Calculated properties

Within r²SCAN, InGaAl8N4P6 (space group Cm) is found to have an energy of mixing ΔE_mix (reference states: InAl4N2P3 and GaAl4N2P3, both in space group R3m) of -4.787 meV atom⁻¹.